Calculated properties

Compound & Case & Functional & Remark & Result \\
\hline
amorphous GaZnO_x (Ga/Zn = 2/1) & Ga atom (bonded to 4 O; 3.91 Å from the defect) at an O vacancy holding one H (charge +1; as H on metal; the missing O was bonded to 2 Ga and 2 Zn; nearest metals Zn at 1.9 Å, Ga at 1.9 Å, Zn at 2.4 Å, Ga at 2.4 Å and Zn at 3.4 Å) & LAK on r²SCAN geometries & such values missed their lab check; a learned potential made the glass & C_Q (e²qQ/h) of ⁷¹Ga 23.7 MHz \\
gaseous ZnH(NiPr2) & name: (diisopropylamido)hydridozinc & binary-encounter-Bethe (BEB) theory on G0W0 levels//ωB97X-D3(BJ) & not checked against measurements & total cross section for ionization by electron impact at 8 eV 0.0540 Å²; total cross section for ionization by electron impact at 10 eV 0.434 Å²; total cross section for ionization by electron impact at 12 eV 1.01 Å²; total cross section for ionization by electron impact at 15 eV 3.29 Å²; total cross section for ionization by electron impact at 20 eV 8.25 Å²; total cross section for ionization by electron impact at 30 eV 15.5 Å² \\
amorphous InZnO_x (In/Zn = 1/5) & Zn atom (bonded to 4 O; 3.43 Å from the defect) at an O vacancy holding one H (charge -1; as H on metal; the missing O was bonded to 2 In and 2 Zn; nearest metals Zn at 1.8 Å, In at 2.3 Å, In at 2.4 Å, Zn at 2.7 Å and Zn at 3.6 Å) & LAK on r²SCAN geometries & such values missed their lab check; a learned potential made the glass; it may ionize in a larger cell; metals trap two of the electrons, and in HSE06 such forms are almost never as stable as charge +1 & zinc-67 quadrupolar coupling C_Q 14.4 MHz \\
β-Si$_3$N$_4$(0001) slab with 6.0 NH$_2$ and 6.0 NH surface sites per nm² & reaction N-H* + N-Zr(C5H5)(NMe2)2* → (N)2Zr(C5H5)(NMe2)* + HNMe2 (later ligand exchange; following N-H* + ZrCp(NMe2)3 → N-Zr(C5H5)(NMe2)2* + HNMe2; the grafted Zr is bonded to one NH of the surface), 1.50 nm² cell & HSE06-D3(BJ)//r²SCAN+rVV10 & - & calculated thin-slab band gap with surface states for the starting surface 4.11 eV; E$_{HOMO}$ (slab, vs. vacuum, before reaction) -4.94 eV; slab LUMO energy relative to vacuum before the reaction step -0.82 eV \\